Calculated properties

- rhombohedral AgPd$_2$RhMg$_4$ (R-3m): DFT-PBEsol (remark: doubtful: two programs disagree under PBEsol) n(193 nm) 1.086
- cubic Ga$_3$AlAu$_4$Zr$_4$ (P-43m): DFT-HSE06 (remark: doubtful: two programs disagree under PBEsol) n(193 nm) 1.502
- rhombohedral Ba$_2$KO$_6$Cl (R-3m): DFT-PBEsol n(193 nm) 2.462, optical constant k at λ = 193 nm 0.427, orientationally averaged refractive index in the long-wavelength limit 1.980
- orthorhombic SnInAu$_6$ (Cmmm): DFT-PBEsol (remark: doubtful: two programs disagree under PBEsol) n(193 nm) 1.097
- Pt2Cu3Au3 (Pm), Pm order with 33% unlike pairs: DFT-r2SCAN (remark: doubtful: two programs disagree under PBEsol) n(193 nm) 1.480
- NaHSe (Cc): DFT-PBEsol n(193 nm) 2.165, optical constant k at λ = 193 nm 1.014, orientationally averaged refractive index in the long-wavelength limit 1.735
- tetragonal Pb$_3$AuPd$_{12}$ (P4/mmm): DFT-r2SCAN (remark: doubtful: two programs disagree under PBEsol) n(193 nm) 1.206
- tetragonal CuPt$_6$Zr (P4/mmm), at 16 GPa: DFT-PBEsol (remark: doubtful: two programs disagree under PBEsol) n(193 nm) 1.287
- hexagonal Pt$_2$Si$_3$ (P6$_3$/mmc), +1% strain applied along the [11-20] axis: DFT-r2SCAN (remark: doubtful: two programs disagree under PBEsol) n(193 nm) 1.999
- tetragonal In$_2$PdF$_5$ (P4/mmm), under biaxial strain of +2% in the (001) plane: MVS n(193 nm) 0.966, optical constant k at λ = 193 nm 1.357
- paratellurite (tellurium dioxide), under biaxial strain of +3% in the (001) plane: DFT-PBEsol (remark: doubtful: two programs disagree under PBEsol) n(193 nm) 1.976, optical constant k at λ = 193 nm 1.588; vs experiment: unstrained TeO2 (P41212): refractive index 2.27 (at 633 nm)
- tetragonal Sn$_2$Ag$_3$Sb (P4/mmm): DFT-r2SCAN n(193 nm) 0.735, optical constant k at λ = 193 nm 1.952
- orthorhombic AlB$_3$N$_3$P (Amm2): DFT-r2SCAN n(193 nm) 2.392, optical constant k at λ = 193 nm 1.474
- tetragonal Y$_3$Mg$_2$ (P4/mmm), at 3 GPa: DFT-r2SCAN (remark: doubtful) n(193 nm) 1.338
- tetragonal Sn$_2$CuPd$_9$ (P4/mmm): DFT-PBEsol (remark: doubtful: two programs disagree under PBEsol) n(193 nm) 1.330
- tetragonal CaZrO$_3$ (calcium zirconate) (P4/mbm): DFT-PBEsol n(193 nm) 2.433, optical constant k at λ = 193 nm 1.599, orientationally averaged refractive index in the long-wavelength limit 2.171, birefringence (n$_e$ − n$_o$) 0.023; vs experiment: CaZrO3 (orthorhombic perovskite, Pnma): refractive index 2.05 (at 589 nm, least principal value)
- tetragonal Ni$_5$Hf$_4$Y (P4/mmm): DFT-r2SCAN n(193 nm) 1.448
- hexagonal Al$_2$PtIrMg$_4$ (P-6m2): DFT-r2SCAN (remark: doubtful: two programs disagree under PBEsol) n(193 nm) 1.308
- tetragonal In$_5$AgAu$_3$ (I-4m2): DFT-r2SCAN (remark: doubtful: two programs disagree under PBEsol) n(193 nm) 0.758
- orthorhombic Hf$_2$N$_2$Se (Immm): DFT-r2SCAN (remark: doubtful: two programs disagree under PBEsol) n(193 nm) 1.976
- orthorhombic Cu$_3$Pt (Pmm2): DFT-r2SCAN (remark: doubtful: two programs disagree under PBEsol) n(193 nm) 1.303
- tetragonal CsAgF$_4$ (cesium tetrafluoroargentate(III)) (P4/mmm): DFT-PBEsol n(193 nm) 1.392, optical constant k at λ = 193 nm 0.030
- rhombohedral YBO$_3$ (yttrium borate) (R-3c): DFT-PBEsol n(193 nm) 2.736, optical constant k at λ = 193 nm 0.355, orientationally averaged refractive index in the long-wavelength limit 1.855, birefringence (n$_e$ − n$_o$) -0.092
- orthorhombic CsFr$_3$BrCl$_3$ (Amm2): DFT-PBEsol n(193 nm) 2.070, optical constant k at λ = 193 nm 0.426, orientationally averaged refractive index in the long-wavelength limit 1.622
- TiAl3-type InPd$_3$ (I4/mmm): DFT-r2SCAN (remark: doubtful: two programs disagree under PBEsol) n(193 nm) 1.340
- orthorhombic In$_2$Au$_3$Pd$_3$ (Pmmm), -1.5% strain applied along the [001] axis: DFT-PBEsol (remark: doubtful: two programs disagree under PBEsol) n(193 nm) 1.527
- Li9NTe3 (Pm-3m): DFT-PBEsol n(193 nm) 1.460, optical constant k at λ = 193 nm 2.420, orientationally averaged refractive index in the long-wavelength limit 2.419, birefringence (n$_e$ − n$_o$) 0.000
- cubic Cu$_2$Pd$_6$B (Fm-3m): DFT-r2SCAN (remark: doubtful: two programs disagree under PBEsol) n(193 nm) 1.449
- monoclinic CuSc$_2$C$_2$ (C2/m): DFT-r2SCAN n(193 nm) 1.572, optical constant k at λ = 193 nm 1.636
- orthorhombic Ge$_2$SeS$_3$ (Pmc2$_1$): SG4 n(193 nm) 1.258, optical constant k at λ = 193 nm 2.155
- rhombohedral AgSr$_2$O$_2$I (R-3m): SOGGA n(193 nm) 2.335, optical constant k at λ = 193 nm 1.251, orientationally averaged refractive index in the long-wavelength limit 2.086, birefringence (n$_e$ − n$_o$) -0.026
- cubic GaHgIr$_2$ (Pm-3m): DFT-PBEsol n(193 nm) 2.457